{"formula": "GeSiC3", "sg": "#8", "case": "neutral carbon vacancy (next to 3 C), relative to the pure elements, supercell of 50 atoms", "xc": "r²SCAN+SOC", "remark": "doubtful: it includes the strain energy of another functional's geometry", "defect formation enthalpy ΔH_f [eV]": 1.98}
{"formula": "Ba3Ti2MnO9", "sg": "P-3m1", "case": "neutral Mn-on-Ti antisite, 45-atom cell, from the pure elements", "xc": "r2SCAN meta-GGA", "remark": "doubtful: the cells may differ in a second way, such as a distortion that only some of them made, so their differences needn't come from the stated change", "defect formation enthalpy ΔH_f [eV]": 4.53}
{"formula": "Mn2FePt2Ni7", "sg": "#65", "case": "neutral platinum vacancy, relative to the pure elements, supercell of 24 atoms", "xc": "HSE06 hybrid DFT", "remark": "doubtful: it includes the strain energy of another functional's geometry", "defect formation enthalpy ΔH_f [eV]": 3.00}
{"formula": "Ag3SbTe4", "sg": "C2/m", "case": "neutral Te vacancy (next to 5 Ag and 1 Sb), 24-atom cell, from the pure elements", "xc": "PET-MAD-S 1.6 (machine-learned potential)", "defect formation enthalpy ΔH_f [eV]": 0.51}
{"formula": "BaScAuS3", "sg": "#11", "case": "neutral sulfur vacancy (next to 1 Au and 2 Sc), relative to the pure elements, supercell of 48 atoms", "xc": "N12", "remark": "doubtful: it includes the strain energy of another functional's geometry", "defect formation enthalpy ΔH_f [eV]": 1.20}
{"formula": "SnGeSi4", "sg": "#156", "case": "neutral silicon on the tin site (next to 3 Ge and 1 Si), relative to the pure elements, supercell of 36 atoms", "xc": "r²SCAN+SOC", "remark": "doubtful: it includes the strain energy of another functional's geometry", "defect formation enthalpy ΔH_f [eV]": -0.55}
{"formula": "In2Ga3P5", "sg": "#5", "case": "neutral phosphorus vacancy (site 2 of 3), relative to the pure elements, supercell of 30 atoms", "xc": "DFT (PBEsol)", "defect formation enthalpy ΔH_f [eV]": 3.09}
{"formula": "SnGe2Si7", "sg": "#44", "case": "neutral silicon on the germanium site (next to 2 Si and 2 Sn), relative to the pure elements, supercell of 50 atoms", "xc": "r2SCAN meta-GGA", "defect formation enthalpy ΔH_f [eV]": 0.06}
{"formula": "LiTlSSe", "sg": "#24", "case": "neutral sulfur vacancy, relative to the pure elements, supercell of 32 atoms", "xc": "r²SCAN+SOC", "remark": "doubtful: it includes the strain energy of another functional's geometry", "defect formation enthalpy ΔH_f [eV]": 1.48}
{"formula": "Al2Se5", "sg": "#12", "case": "neutral aluminum vacancy, Se-rich limit, 42-atom supercell", "xc": "SCAN+rVV10", "remark": "doubtful: it includes the strain energy of another functional's geometry", "defect formation enthalpy ΔH_f [eV]": 2.20}
{"formula": "Cd3Hg2Se2Te3", "sg": "Cm", "case": "neutral Te vacancy (next to 4 Cd), 30-atom cell, from the pure elements", "xc": "TPSS", "remark": "doubtful: it includes the strain energy of another functional's geometry", "defect formation enthalpy ΔH_f [eV]": 2.21}
{"formula": "Li5CrCl8", "sg": "Cmmm", "case": "neutral Cl vacancy (next to 5 Li), 28-atom cell, from the pure elements", "xc": "r2SCAN meta-GGA", "defect formation enthalpy ΔH_f [eV]": 2.96}
{"formula": "Ce4Rh12Si", "sg": "#229", "case": "neutral rhodium vacancy (9-fold site), relative to the pure elements, supercell of 34 atoms", "xc": "PET-OMat-S (machine-learned potential)", "defect formation enthalpy ΔH_f [eV]": 0.79}
{"formula": "VW3CN3", "sg": "#156", "case": "neutral carbon vacancy, relative to the pure elements, supercell of 32 atoms", "xc": "SevenNet-0 (machine-learned potential)", "defect formation enthalpy ΔH_f [eV]": 1.49}
{"formula": "Sn4S6SeTe", "sg": "#8", "case": "neutral selenium on the sulfur site (site 1 of 4), relative to the pure elements, supercell of 24 atoms", "xc": "MS-B86bl", "remark": "doubtful: it includes the strain energy of another functional's geometry", "defect formation enthalpy ΔH_f [eV]": 0.04}
{"formula": "Sr3ZrFe2O9", "sg": "#164", "case": "neutral strontium vacancy (site 1 of 2), relative to the pure elements, supercell of 45 atoms", "xc": "r²SCAN+rVV10", "remark": "doubtful: it includes the strain energy of another functional's geometry", "defect formation enthalpy ΔH_f [eV]": 8.82}
{"formula": "CrSnO2", "sg": "#166", "case": "neutral tin vacancy, relative to the pure elements, supercell of 28 atoms", "xc": "r2SCAN meta-GGA", "defect formation enthalpy ΔH_f [eV]": -0.03}
{"formula": "Pt7Ge", "sg": "Fm-3m", "case": "neutral Pt vacancy (next to 2 Ge and 10 Pt), 32-atom cell, Ge-rich", "xc": "PET-OMat-S (machine-learned potential)", "defect formation enthalpy ΔH_f [eV]": 0.45}
{"formula": "K2Sb2SeTe3", "sg": "#1", "case": "neutral tellurium on the selenium site, relative to the pure elements, supercell of 32 atoms", "xc": "optB88-vdW", "remark": "doubtful: it includes the strain energy of another functional's geometry", "defect formation enthalpy ΔH_f [eV]": 0.44}
{"formula": "Hg2Zn3S4Se", "sg": "#119", "case": "neutral zinc on the mercury site, relative to the pure elements, supercell of 30 atoms", "xc": "SOGGA11", "remark": "doubtful: it includes the strain energy of another functional's geometry", "defect formation enthalpy ΔH_f [eV]": -1.23}
{"formula": "K3LiIrO4", "sg": "#15", "case": "neutral potassium vacancy (4-fold site), relative to the pure elements, supercell of 36 atoms", "xc": "HSE06 hybrid DFT", "remark": "doubtful: it includes the strain energy of another functional's geometry", "defect formation enthalpy ΔH_f [eV]": 2.91}
{"formula": "Co5Si3", "sg": "#193", "case": "neutral silicon vacancy, Co-rich limit, 32-atom supercell", "xc": "DFT (PBEsol)", "defect formation enthalpy ΔH_f [eV]": 1.61}
{"formula": "K2PdF4", "sg": "#123", "case": "neutral palladium vacancy, relative to the pure elements, supercell of 28 atoms", "xc": "SevenNet-l3i5 (machine-learned potential)", "defect formation enthalpy ΔH_f [eV]": 2.56}
{"formula": "La3RhAl3Ge2", "sg": "P31m", "case": "neutral N interstitial, 27-atom cell, from the pure elements", "xc": "HSE06 hybrid DFT", "remark": "doubtful: it includes the strain energy of another functional's geometry", "defect formation enthalpy ΔH_f [eV]": -0.35}
{"formula": "RbCu2Br3", "sg": "#63", "case": "neutral native copper interstitial, relative to the pure elements, supercell of 24 atoms", "xc": "r2SCAN meta-GGA", "defect formation enthalpy ΔH_f [eV]": 2.34}
{"formula": "BaScIrO6", "sg": "#149", "case": "neutral oxygen vacancy, relative to the pure elements, supercell of 27 atoms", "xc": "DFT (PBEsol)", "remark": "doubtful", "defect formation enthalpy ΔH_f [eV]": 1.23}
{"formula": "Li2Cd2PSb", "sg": "#160", "case": "neutral lithium on the cadmium site (next to 6 Li, 3 P and 1 Sb), relative to the pure elements, supercell of 24 atoms", "xc": "MS1", "remark": "doubtful: it includes the strain energy of another functional's geometry", "defect formation enthalpy ΔH_f [eV]": -0.83}
{"formula": "ScZrZn2", "sg": "#123", "case": "neutral scandium vacancy, relative to the pure elements, supercell of 32 atoms", "xc": "PET-OMat-S (machine-learned potential)", "defect formation enthalpy ΔH_f [eV]": 2.14}
{"formula": "CaNi2Ga", "sg": "#194", "case": "neutral nickel on the gallium site, relative to the pure elements, supercell of 32 atoms", "xc": "SevenNet-0 (machine-learned potential)", "defect formation enthalpy ΔH_f [eV]": 1.36}
{"formula": "ZrNb5N6", "sg": "R32", "case": "neutral Nb vacancy (site 2 of 2), 48-atom cell, from the pure elements", "xc": "vdW-DF3-opt1", "remark": "doubtful: it includes the strain energy of another functional's geometry", "defect formation enthalpy ΔH_f [eV]": 2.11}
{"formula": "Ti7MoC4", "sg": "#160", "case": "neutral native titanium interstitial, relative to the pure elements, supercell of 24 atoms", "xc": "r²SCAN+SOC", "defect formation enthalpy ΔH_f [eV]": 4.65}
{"formula": "WMoGeSi3", "sg": "#123", "case": "neutral silicon vacancy (next to 4 Ge, 1 Mo, 1 Si and 4 W), relative to the pure elements, supercell of 48 atoms", "xc": "DFT-LDA", "remark": "doubtful: it includes the strain energy of another functional's geometry", "defect formation enthalpy ΔH_f [eV]": 2.28}